DFT results

Q: What does r2SCAN+rVV10 give for Y5Ag2Sb (space group I4/mcm, No. 140)?
A: The E_f is -0.52 eV/atom.